Computed values

| formula | space group | case | method | remark | result |
|---|---|---|---|---|---|
| amorphous In-Ga-Zn oxide (In:Ga:Zn = 1:3:2) | - | O atom (bonded to 1 Ga and 3 Zn; 2.69 Å from the defect) at interstitial H (charge -1; as a hydroxyl; nearest metals Ga at 2.5 Å, Zn at 2.5 Å, Zn at 2.6 Å, Ga at 2.7 Å and In at 2.9 Å) | DFT-r2SCAN | such values missed their lab check; a learned potential made the glass; metals trap two of the electrons, and in HSE06 such forms are almost never as stable as charge +1; includes a lasting rearrangement of the glass | ¹⁷O C_Q 2.95 MHz; η$_{Q}$ 0.73 |
| h-BN | P63/mmc | Be on B's site next to Be on B's site, at the measured lattice, charge -1, spin 1/2, about C2 symmetry, nucleus: Be with 3 N at 1.55 to 1.58 Å, part of the defect, 1.58 Å from the atom with the most spin, mean of 2 alike | DD-PBE0 on HSE06 geometries | - | A$_{iso}$(⁹Be) 3.65 MHz; axial hyperfine constant (A∥ − a$_{iso}$)/2 of the ⁹Be nucleus -2.11 MHz; ⁹Be nuclear quadrupolar coupling constant C$_{Q}$ 2.36 MHz; Voronoi spin population of the atom 0.018 electrons |
| H_i defect in amorphous In-Sn oxide, cation ratio In:Sn = 5:1 | - | 155-atom sample no. 2 | DFT-r2SCAN | a learned potential made the glass; not checked against measurements; the RPA puts such levels lower in energy; corrected for the glass's own relaxation; the trap may ionise in a larger cell | trap depth below E$_{C}$ of the (+1/-1) level, with the energetically preferred site taken for each charge -1.32 eV |
| Pca2_1 Hf$_{0.5}$Zr$_{0.5}$O$_{2}$ (100) slab in vacuum (4 cation layers) | - | polar axis c, Hf and Zr in alternate planes, with 2 × (O replaced by 2 F) on each face per 26 Å² cell | r2SCAN on r2SCAN+rVV10 geometries | not checked against measurements; the bare film is only metastable | reaction energy ΔE$_{r}$ of the pristine film with HF, releasing H$_{2}$O, per O replaced by 2 F (negative if favourable) -2.224 eV |
| amorphous InGaZnO_x (In/Ga/Zn molar ratio 2/1/2) | - | O atom (bonded to 2 In and 1 Ga; 3.48 Å from the defect) at an O vacancy (charge 0; the missing O was bonded to 2 In and 1 Zn; nearest metals In at 1.9 Å, Zn at 2.3 Å, Zn at 2.6 Å, In at 2.7 Å and Zn at 3.2 Å) | HSE06 on r2SCAN geometries | such values missed their lab check; a learned potential made the glass; it may ionize in a larger cell | ¹⁷O C_Q 5.38 MHz |
| glassy Y$_{2}$Si$_{2}$O$_{7}$ | - | reaction Si-O + HF → Si-F + H-O of one molecule with one Si-O bond, at one 1.67 Å bond picked as typical, with the attacked Si bonded to 4 O, and the leaving O to 2 Si at an angle of 123° to the bond | PBE0-D3(BJ) on r2SCAN+rVV10 geometries | a learned potential made the glass | calculated HOMO–LUMO gap at Γ of the initial molecule-free cell 6.87 eV; calculated HOMO–LUMO gap of the reactant-complex cell at Γ 6.86 eV; calculated E$_{g}$ (supercell, Γ, product state) 6.78 eV |
| cubic InP | F$\bar{4}$3m | substitutional Be on the In site at a perfect screw dislocation, Burgers vector 1/2⟨110⟩, line along ⟨110⟩, core structure: glide set, reconstructed with a double period, one defect per 16.7 Å of line | DFT-r2SCAN | this method missed its lab check in Si | segregation energy from the bulk (charge state -1) to the dislocation core (charge state +1), Fermi level at mid-gap, sign chosen so that positive means attraction 0.53 eV; defect–dislocation interaction energy at defect charge q = -1, with attraction counted as positive 0.24 eV |
| a Ge vacancy near the interface of GeO2 on Ge(001) | - | 0.1 Å into the amorphous GeO2 from interface 2, at a site bonded to 1 Ge + 3 O | DFT-HSE06 | one site in one model; the defect moves or rebonds away from this site; includes a wider rearrangement of the stack; the carrier is trapped on other atoms nearby; not converged with the cell's size; this method missed its lab check | effective correlation energy U (negative for negative-U behavior), charge state 0 3.00 eV |